Simulation summary

When a 3-atom niobium nucleus on the clean InP(110) surface (most stable structure found, including reactions with the surface) is calculated with rev-vdW-DF2 (remark: the same calculation in r2SCAN+rVV10 missed its lab check; may include a change of the surface itself; an atom lies within the surface; it reacts with the surface, and a lower structure may well be missing), the energy gain per atom on clustering of isolated adatoms (positive if clustering is favorable) is 0.39 eV.

When cluster of 3 Co atoms on Si(111) terminated by a single H on each top Si atom (most stable structure found, including reactions with the surface) is calculated with rev-vdW-DF2 (remark: the same calculation in r2SCAN+rVV10 missed its lab check; an atom lies within the surface; the lowest form lies wholly beneath the top layer; it reacts with the surface, and a lower structure may well be missing), the energy gain per atom on clustering of isolated adatoms (positive if clustering is favorable) is 0.57 eV.

When a 2-atom Bi cluster on hydroxylated α-Al2O3(0001), with 15.3 bridging OH per nm² (lowest form found, unreacted with the surface) is calculated with rev-vdW-DF2 (remark: the same calculation in r2SCAN+rVV10 missed its lab check; the flat form isn't level), the energy gain per atom on clustering of isolated adatoms (positive if clustering is favorable) is 1.24 eV, the adatom detachment energy (one atom, final state an isolated adatom) is 2.48 eV and the per-atom atomisation energy of the adsorbed cluster into gas-phase atoms, leaving the clean slab is 1.76 eV.

When a 5-atom Fe cluster on bare WC(0001), ending in W (lowest form found, unreacted with the surface) is calculated with RPBE (remark: the same calculation in r2SCAN+rVV10 missed its lab check), the energy gain per atom on clustering of isolated adatoms (positive if clustering is favorable) is 0.23 eV, the adatom detachment energy (one atom, final state an isolated adatom) is 0.37 eV, the formation energy per metal atom (reference: bulk metal) is 0.33 eV, the per-atom atomisation energy of the adsorbed cluster into gas-phase atoms, leaving the clean slab is 3.94 eV and the binding energy relative to separate adsorbed clusters of 3 and 2 atoms (positive if bound) is 0.52 eV.